Simulation summary

TlC4O2F2 (P-1), +0.75% uniaxial strain along [010]; B3PW91; calculated Eg 4.37 eV